Calculated properties

Q: What does r²SCAN give for Ca2RhIrSn4 (Amm2)?
A: The ρλ product along the least favorable axis is 26.8 ×10⁻¹⁶ Ω m².

Q: What does r²SCAN give for ytterbium iron rhodium germanide (YbFeRhGe₂) (I4̄m2)?
A: The ρλ product along the least favorable axis is 34.8 ×10⁻¹⁶ Ω m².

Q: What does r2SCAN+U give for CaCu₃MnRu₃O₁₂ (R3̄)?
A: The ρλ product along the least favorable axis is 46.5 ×10⁻¹⁶ Ω m² and the transport spin polarization Pt is 100 %.

Q: What does r²SCAN give for palladium platinum bismuth arsenide (PdPt₇Bi₂As₂) (I4/mmm)?
A: The ρλ product along the least favorable axis is 30.2 ×10⁻¹⁶ Ω m².